First-principles data

When the aqueous cleavage of the Si-N bond of SiF2-NH in the ring SiF2NH(SiH2NH)3 (a cluster model of silicon nitride) by HF (3 further explicit waters, etchant at 1 mol/L, associative path) is calculated with r2SCAN-D4/SMD//B3LYP-D4 (remark: this method missed its lab check; the change with temperature is unreliable; ωB97M-V's Si-N barriers are far below those from measured etch rates), the log₁₀(k_TST/s⁻¹) per bond (80 °C, [etchant] = 1 M) is 6.8.
We ran DLPNO-CCSD(T)/CBS//B3LYP-D4 plus ωB97M-V/SMD solvation on wet-chemical oxidation by aqueous HO2⁻ of the Si-H bond in SiH2(OH)-H (3 further explicit waters, etchant at 1 mol/L, multistep oxidation) (remark: this method missed its lab check; the change with temperature is unreliable) and found that its log₁₀(k_TST/s⁻¹) per bond (80 °C, [etchant] = 1 M) is 5.2.
When the aqueous cleavage of the Si-N bond of Si(OSi(OH)3)(OH)2-NHSiH3 (a cluster model of nitride with silica on it) by water (helped by NH3) (3 further explicit waters, etchant at 1 mol/L, associative path) is calculated with LC-ωPBE-D3(BJ)/SMD//B3LYP-D4 (remark: this method missed its lab check; the change with temperature is unreliable; ωB97M-V's Si-N barriers are far below those from measured etch rates), the log₁₀(k_TST/s⁻¹) per bond (80 °C, [etchant] = 1 M) is 2.5.
When the oxidative reaction of the ClO⁻ ion with the Ge–Ge linkage of GeH(GeH3)2–GeH3 (a molecular model of germanium) in aqueous medium (3 further explicit waters, etchant at 1 mol/L, one-step oxidation) is calculated with LC-ωPBE-D3(BJ)/SMD//B3LYP-D4 (remark: this method missed its lab check; the change with temperature is unreliable; only the oxidant's O transfer was searched, and its Cl transfer may be much faster; ωB97M-V's barriers for Ge and SiGe are far above those from measured etch rates), the log₁₀(k_TST/s⁻¹) per bond (80 °C, [etchant] = 1 M) is -11.0.
We ran ωB97M-V/C-PCM//B3LYP-D4 on Ga-N bond breaking by acid hydrolysis (H3O⁺, aqueous) in the GaF2(H2O)-NHGa(OH)2(H2O) cluster model of GaN (3 further explicit waters, etchant at 1 mol/L, hydrolysis) (remark: this method missed its lab check; the change with temperature is unreliable; the metal has fewer neighbors than in many solids, so may react far more easily than its film; the metal may hold too few waters; ωB97M-V's barriers on metals are below measured ones; forms with a further bridge, which can be much lower, were left out) and found that its log₁₀(k_TST/s⁻¹) per bond (80 °C, [etchant] = 1 M) is 0.1 and its log₁₀(k_TST/s⁻¹) per bond (160 °C, [etchant] = 1 M) is 2.3.
We ran DLPNO-CCSD(T)/CBS//B3LYP-D4 plus ωB97M-V/SMD solvation on the reaction Si(OH)3-SiH2SiH3 + F⁻ (Si-Si cleavage, aqueous, Si cluster model) (3 further explicit waters, etchant at 1 mol/L, associative path) (remark: this method missed its lab check; the change with temperature is unreliable) and found that its log₁₀(k_TST/s⁻¹) per bond (80 °C, [etchant] = 1 M) is 4.0.
When oxidation of the Ge-H bond of GeH2(GeH3)-H (Ge cluster model) by H2O2(aq) with NH3(aq) (3 further explicit waters, etchant at 1 mol/L, its parts already together, one-step oxidation) is calculated with PBE0-D3(BJ)/SMD//B3LYP-D4 (remark: this method missed its lab check; the change with temperature is unreliable; B3LYP-D4 and ωB97M-V disagree, so the saddle may be misplaced; ωB97M-V's barriers for Ge and SiGe are far above those from measured etch rates), the log10(k_Eyring/s⁻¹) per bond at 80 °C with 1 mol/L pre-associated etchant is -8.0.
When the aqueous cleavage of the Ti-O bond of Ti(OH)3-OTi(OH)3 (a cluster model of TiO2) by OH⁻ (no further explicit waters, etchant at 1 mol/L, hydrolysis) is calculated with LC-ωPBE-D3(BJ)/SMD//B3LYP-D4 (remark: this method missed its lab check; the change with temperature is unreliable; the metal has fewer neighbors than in many solids, so may react far more easily than its film; the metal may hold too few waters; with so few waters the barrier may be far off; ωB97M-V's barriers on metals are below measured ones; forms with a further bridge, which can be much lower, were left out), the log₁₀(k_TST/s⁻¹) per bond (80 °C, [etchant] = 1 M) is 8.0.
We ran r2SCAN-D4/SMD//B3LYP-D4 on Si–O bond cleavage in SiF3-OSi(OH)3 (a cluster model of SiO2) by OH⁻ in aqueous solution (6 further explicit waters, etchant at 1 mol/L, associative path) (remark: this method missed its lab check; the change with temperature is unreliable) and found that its log₁₀(k_TST/s⁻¹) per bond (80 °C, [etchant] = 1 M) is 5.4.
When the cleavage by HF2⁻ with NH4⁺ of the Si–O bond of Si(NH2)2(OH)–OSiH3, a silicon oxynitride cluster, in aqueous medium (3 further explicit waters, etchant at 1 mol/L, its parts already together, associative path) is calculated with LC-ωPBE-D3(BJ)/SMD//B3LYP-D4 (remark: this method missed its lab check; the change with temperature is unreliable; probably overstates the barrier, as another protonated group would leave first), the log10(k_Eyring/s⁻¹) per bond at 80 °C with 1 mol/L pre-associated etchant is -1.0.
We ran LC-ωPBE-D3(BJ)/SMD//B3LYP-D4 on the aqueous cleavage of the Si-O bond of Si(OH)3-OB(OH)2 (a cluster model of borosilicate glass) by HO2⁻ (keeping its O-O bond) (3 further explicit waters, etchant at 1 mol/L, associative path) (remark: this method missed its lab check; the change with temperature is unreliable) and found that its log₁₀(k_TST/s⁻¹) per bond (80 °C, [etchant] = 1 M) is 4.4.
When the aqueous cleavage of the Si-H bond of Si(OSiH3)(SiH3)2-H (a cluster model of silicon's native oxide) by acid hydrolysis with H3O⁺ (3 further explicit waters, etchant at 1 mol/L, direct path with no adduct) is calculated with LC-ωPBE-D3(BJ)/SMD//B3LYP-D4 (remark: this method missed its lab check; the change with temperature is unreliable; a structure keeps a stray imaginary mode; probably too high, as the hydronium must stay beside the bond), the log₁₀(k_TST/s⁻¹) per bond (80 °C, [etchant] = 1 M) is -7.8 and the log₁₀(k_TST/s⁻¹) per bond (160 °C, [etchant] = 1 M) is -5.8.
We ran r2SCAN-D4/SMD//B3LYP-D4 on the aqueous oxidation of the Si-Si bond of SiH2F-SiH3 (a cluster model of silicon) by peracetic acid with HF (3 further explicit waters, etchant at 1 mol/L, its parts already together, multistep oxidation) (remark: this method missed its lab check; the change with temperature is unreliable) and found that its log10(k_Eyring/s⁻¹) per bond at 80 °C with 1 mol/L pre-associated etchant is 6.7.
We ran r2SCAN-D4/SMD//B3LYP-D4 on Si-Ge bond oxidation in an aqueous medium with H2O2 as the oxidizing agent (SiGe represented by a Si(GeH3)(OH)2-GeH3 cluster) (no further explicit waters, etchant at 1 mol/L, one-step oxidation) (remark: this method missed its lab check; the change with temperature is unreliable; ωB97M-V's barriers for Ge and SiGe are far above those from measured etch rates) and found that its log₁₀(k_TST/s⁻¹) per bond (80 °C, [etchant] = 1 M) is 1.5.
We ran LC-ωPBE-D3(BJ)/SMD//B3LYP-D4 on the aqueous cleavage of the Si-O bond of Si(OH)2-O in the ring Si(OH)2O(SiH2O)3 (a cluster model of SiO2) by HF with H3PO4 (3 further explicit waters, etchant at 1 mol/L, its parts already together, associative path) (remark: this method missed its lab check; the change with temperature is unreliable) and found that its log10(k_Eyring/s⁻¹) per bond at 80 °C with 1 mol/L pre-associated etchant is 2.4 and its log10(k_Eyring/s⁻¹) per bond at 160 °C with 1 mol/L pre-associated etchant is 2.2.
We ran LC-ωPBE-D3(BJ)/SMD//B3LYP-D4 on the aqueous cleavage of the Ti-O bond of Ti(OH)3-OSi(OH)3 (a cluster model of a silicate of Ti) by HF (3 further explicit waters, etchant at 1 mol/L, a path on which the metal first binds the new group) (remark: this method missed its lab check; the change with temperature is unreliable; the metal has fewer neighbors than in many solids, so may react far more easily than its film; the metal may hold too few waters; ωB97M-V's barriers on metals are below measured ones; forms with a further bridge, which can be much lower, were left out) and found that its log₁₀(k_TST/s⁻¹) per bond (80 °C, [etchant] = 1 M) is 7.5.
We ran ωB97M-V/C-PCM//B3LYP-D4 on In-O bond scission in In(OH)2(H2O)-OSi(OH)3 (In silicate cluster model) by aqueous HF in the presence of H3O⁺ (3 further explicit waters, etchant at 1 mol/L, its parts already together, a path on which the metal first binds the new group) (remark: this method missed its lab check; the change with temperature is unreliable; the metal has fewer neighbors than in many solids, so may react far more easily than its film; the metal may hold too few waters; ωB97M-V's barriers on metals are below measured ones; forms with a further bridge, which can be much lower, were left out) and found that its log10(k_Eyring/s⁻¹) per bond at 80 °C with 1 mol/L pre-associated etchant is 7.6.
We ran PBE0-D3(BJ)/SMD//B3LYP-D4 on aqueous Zr–N bond cleavage by H2O in ZrF3-NHZr(OH)3 (oxidized Zr nitride surface cluster) (3 further explicit waters, in pure water, hydrolysis) (remark: this method missed its lab check; the change with temperature is unreliable; the metal has fewer neighbors than in many solids, so may react far more easily than its film; the metal may hold too few waters; ωB97M-V's barriers on metals are below measured ones; forms with a further bridge, which can be much lower, were left out) and found that its base-10 logarithm of the per-bond Eyring rate (s⁻¹) in neat water at 80 °C is 5.1 and its base-10 logarithm of the per-bond Eyring rate (s⁻¹) in neat water at 160 °C is 6.6.
When the aqueous cleavage of the Sn-O bond of Sn(OH)F2-OSn(OH)3 (a cluster model of SnO2) by HF with H3O⁺ (3 further explicit waters, etchant at 1 mol/L, its parts already together, a path on which the metal first binds the new group) is calculated with ωB97M-V/C-PCM//B3LYP-D4 (remark: this method missed its lab check; the change with temperature is unreliable; the metal has fewer neighbors than in many solids, so may react far more easily than its film; the metal may hold too few waters; ωB97M-V's barriers on metals are below measured ones; forms with a further bridge, which can be much lower, were left out), the log10(k_Eyring/s⁻¹) per bond at 80 °C with 1 mol/L pre-associated etchant is 3.8.
We ran LC-ωPBE-D3(BJ)/SMD//B3LYP-D4 on hydrated F⁻ and NH4⁺ cleaving the Ge-Ge bond of GeH2(OH)-GeH3, a cluster model of Ge (3 further explicit waters, etchant at 1 mol/L, its parts already together, associative path) (remark: this method missed its lab check; the change with temperature is unreliable; ωB97M-V's barriers for Ge and SiGe are far above those from measured etch rates) and found that its log10(k_Eyring/s⁻¹) per bond at 80 °C with 1 mol/L pre-associated etchant is -8.7.
When the reaction of F⁻(aq) with the low-k SiOCH model cluster SiF3-CH3 that breaks the Si–C bond (6 further explicit waters, etchant at 1 mol/L, associative path) is calculated with ωB97M-V/C-PCM//B3LYP-D4 (remark: this method missed its lab check; the change with temperature is unreliable), the log₁₀(k_TST/s⁻¹) per bond (80 °C, [etchant] = 1 M) is -5.7.
When the aqueous cleavage of the Si-Cl bond of Si(SiH3)3-Cl (a cluster model of silicon after a halogen's etch) by HF (6 further explicit waters, etchant at 1 mol/L, associative path) is calculated with r2SCAN-D4/SMD//B3LYP-D4 (remark: this method missed its lab check; the change with temperature is unreliable; rough, as its top isn't a saddle), the log₁₀(k_TST/s⁻¹) per bond (80 °C, [etchant] = 1 M) is 6.2.
We ran r2SCAN-D4/SMD//B3LYP-D4 on the aqueous oxidation of the Ge-Ge bond of Ge(OGeH3)3-GeH3 (a cluster model of germanium under its native oxide) by H2O2 (3 further explicit waters, etchant at 1 mol/L, multistep oxidation) (remark: this method missed its lab check; the change with temperature is unreliable; ωB97M-V's barriers for Ge and SiGe are far above those from measured etch rates) and found that its log₁₀(k_TST/s⁻¹) per bond (80 °C, [etchant] = 1 M) is 0.2.
We ran LC-ωPBE-D3(BJ)/SMD//B3LYP-D4 on aqueous-phase Si–N bond scission by HF + H3O⁺ in the SiCN model cluster Si(OH)3-N(CH3)SiH3 (3 further explicit waters, etchant at 1 mol/L, its parts already together, associative path) (remark: this method missed its lab check; the change with temperature is unreliable; ωB97M-V's Si-N barriers are far below those from measured etch rates) and found that its log10(k_Eyring/s⁻¹) per bond at 80 °C with 1 mol/L pre-associated etchant is 8.2.
When B–O bond cleavage in B(OH)F-OSi(OH)3 (a borosilicate glass cluster model) by H2F3⁻ in aqueous solution (3 further explicit waters, etchant at 1 mol/L, associative path) is calculated with ωB97M-V/C-PCM//B3LYP-D4 (remark: this method missed its lab check; the change with temperature is unreliable; rough, as its top isn't a saddle), the log₁₀(k_TST/s⁻¹) per bond (80 °C, [etchant] = 1 M) is 6.0.
We ran ωB97M-V/C-PCM//B3LYP-D4 on the oxidation of the In–P bond in In(OH)2(H2O)-PH2 (a cluster model of InP) by aqueous H2O2 in the presence of H3O⁺ (3 further explicit waters, etchant at 1 mol/L, its parts already together, multistep oxidation) (remark: this method missed its lab check; the change with temperature is unreliable; probably too high, as this functional overestimates saddles with a long O-O bond; the metal has fewer neighbors than in many solids, so may react far more easily than its film; the metal may hold too few waters; ωB97M-V's barriers on metals are below measured ones) and found that its log10(k_Eyring/s⁻¹) per bond at 80 °C with 1 mol/L pre-associated etchant is -2.6.
When the aqueous cleavage of the Sn-O bond of Sn(OH)2F-OSn(OH)3 (a cluster model of SnO2) by HF (3 further explicit waters, etchant at 1 mol/L, a path on which the metal first binds the new group) is calculated with PBE0-D3(BJ)/SMD//B3LYP-D4 (remark: this method missed its lab check; the change with temperature is unreliable; the metal has fewer neighbors than in many solids, so may react far more easily than its film; the metal may hold too few waters; ωB97M-V's barriers on metals are below measured ones; forms with a further bridge, which can be much lower, were left out), the log₁₀(k_TST/s⁻¹) per bond (80 °C, [etchant] = 1 M) is 5.3.
When the aqueous oxidation of the Si-Si bond of Si(SiH3)(OH)2-SiH3 (a cluster model of silicon) by HO2⁻ (4 further explicit waters, etchant at 1 mol/L, multistep oxidation) is calculated with LC-ωPBE-D3(BJ)/SMD//B3LYP-D4 (remark: this method missed its lab check; the change with temperature is unreliable), the log₁₀(k_TST/s⁻¹) per bond (80 °C, [etchant] = 1 M) is 4.5.
We ran PBE0-D3(BJ)/SMD//B3LYP-D4 on the Hf–N bond-breaking step in wet etching of surface-oxidized hafnium nitride by aqueous H2O2 (HfF3-NHHf(OH)3 cluster, no O–O scission) (3 further explicit waters, etchant at 1 mol/L, a path on which the metal first binds the new group) (remark: this method missed its lab check; the change with temperature is unreliable; the metal has fewer neighbors than in many solids, so may react far more easily than its film; the metal may hold too few waters; ωB97M-V's barriers on metals are below measured ones; forms with a further bridge, which can be much lower, were left out) and found that its log₁₀(k_TST/s⁻¹) per bond (80 °C, [etchant] = 1 M) is 3.5.
We ran PBE0-D3(BJ)/SMD//B3LYP-D4 on NH4⁺-assisted cleavage by F⁻ of the Si–O bond in a Si(OSiH3)(OH)2-OH cluster representing SiO2 in water (3 further explicit waters, etchant at 1 mol/L, its parts already together, associative path) (remark: this method missed its lab check; the change with temperature is unreliable) and found that its log10(k_Eyring/s⁻¹) per bond at 80 °C with 1 mol/L pre-associated etchant is 2.9.
When NH3-assisted oxidation of Si(OSiH3)2(SiH3)-H at its Si-H bond by H2O2 in aqueous solution (Si native oxide cluster model) (3 further explicit waters, etchant at 1 mol/L, its parts already together, multistep oxidation) is calculated with ωB97M-V/C-PCM//B3LYP-D4 (remark: this method missed its lab check; the change with temperature is unreliable; probably too high, as this functional overestimates saddles with a long O-O bond), the log10(k_Eyring/s⁻¹) per bond at 80 °C with 1 mol/L pre-associated etchant is -2.1.
When the aqueous oxidation of the Ge-S bond of GeH2(OH)-SGeH3 (a cluster model of GeS2) by H2O2 (3 further explicit waters, etchant at 1 mol/L, multistep oxidation) is calculated with ωB97M-V/C-PCM//B3LYP-D4 (remark: this method missed its lab check; B3LYP-D4 and ωB97M-V disagree, so the saddle may be misplaced; probably too high, as this functional overestimates saddles with a long O-O bond), the log₁₀(k_TST/s⁻¹) per bond (25 °C, [etchant] = 1 M) is -14.3.